Calculated properties

Task: estimate the r²SCAN result for the (110) surface of ZrNH (F-43m) (t_film = 8.8 Å).
Answer: γ_surf 1.46 J m-2

Q: What does B1WC give for Si₂CN₄ (Aea2)?
A: The theoretical widest gap in the density of states around E_F is 5.689 eV and the theoretical gap between the highest occupied and lowest unoccupied levels is 5.689 eV.

Task: estimate the GGA-PBEsol result for the (100) surface of Y₂S₂Se (Immm) (t_film = 12.0 Å).
Answer: γ_surf 1.00 J m-2

Q: What does r2SCAN+rVV10 give for Hf₂CSb (R-3m)?
A: The average volume per atom is 17.4 Å³ per atom.

Q: What does GGA-PBEsol give for the neutral V_Ca defect in CaAu₇ (Fm-3m) (Au-rich case, periodic cell with 32 atoms) (remark: doubtful)?
A: The energy of formation is 0.41 eV.

Task: estimate the N12 result for the P_Se defect (next to 2 Cd and 2 Zn) in ordered Cd₀.₃₇₅Zn₀.₆₂₅S₀.₆₂₅Se₀.₃₇₅ (Cm) (1 out of 6) (remark: doubtful: it includes the strain energy of another functional's geometry).
Answer: energy of substitution 1.89 eV

Q: What does GGA-PBEsol give for TeSO₄ (Ima2)?
A: The formation energy is -1.12 eV per atom.

Task: estimate the GGA-PBEsol result for the neutral V_Ni defect (site 3 of 3) in Ni₃Cu (I4/mmm) (Ni-rich case, periodic cell with 32 atoms).
Answer: energy of formation 1.62 eV

Q: What does GGA-PBEsol give for the Mo_Zn defect in ilmenite-type zinc metastannate (1 out of 8)?
A: The energy of substitution is 1.55 eV.

Task: estimate the rev-vdW-DF2 result for Fe substituting for Rh in RhCu2 (P-3m1) (1 in 9) (remark: doubtful: it includes the strain energy of another functional's geometry).
Answer: energy of substitution -0.07 eV

Task: estimate the GGA-PBEsol result for ordered CuSnAs₀.₅PSb₀.₅ (C2).
Answer: formation energy 0.02 eV per atom

Q: What does r2SCAN+rVV10 give for a vanadium-on-Si substitution in Sn₆SiO₈ (F-43m) (1 out of 4) (remark: doubtful: a missing or small moment may come from starting with too little spin, or none)?
A: The energy of substitution is 1.96 eV.

Task: estimate the r²SCAN result for the Pt_Pd defect (site 1 of 7) in Mo₃Pd₁₃ (Amm2) (1 out of 26).
Answer: near-Fermi-level density of states (DOS, window half-width ≈ 0.4 eV) 0.851 states/eV per atom

Task: estimate the HSE result for the (100) surface of Fe₈Zn (I4/mmm) (t_film = 8.4 Å).
Answer: vacuum work function 3.71 eV

Task: estimate the MACE-MPA-0 (machine-learned potential) result for V₅Cu (Cmmm).
Answer: K_0 157 GPa

Q: What does HSE give for Ba₂Sr₇ (P-3m1) (remark: doubtful: it includes the strain energy of another functional's geometry)?
A: The formation energy is 0.02 eV per atom.